[HISS] 2H-silver aluminate, (10-10) slab, 7.5 Å thick: ionization potential (IP) = 6.2 eV
[GGA-PBEsol] cesium auride oxide [P6₃/mmc, No. 194], (10-10) slab, 6.7 Å thick: ionization potential (IP) = 3.2 eV
[r²SCAN] CsIBr2 [R-3m], (10-10) surface, 14.8 Å film: ionization potential (IP) = 6.1 eV
[r2SCAN+D3(BJ)-ATM] P1 S3 Zn1, neutral vacant S site (VS) (site 2 of 3) in a sheet, periodic cell with 30 atoms (remark: doubtful): ionization potential (IP) = 6.6 eV
[HSE12s] Ca5 Mg1 S6 [C2/m, No. 12], (010) slab, 5.9 Å thick: ionization potential (IP) = 4.5 eV
[r2SCAN+rVV10] F2 O1 Pb2 [P4₂/nmc, No. 137], (100) slab, 16.3 Å thick: ionization potential (IP) = 6.6 eV
[HSEsol] In2GaPSb2 [P3m1], (11-20) surface, 8.7 Å film: ionization potential (IP) = 5.1 eV
[BLYP+D3(BJ)] Cd1 Cs1 Li1 O2 [P-1, No. 2], (010) slab, 5.6 Å thick: ionization potential (IP) = 3.2 eV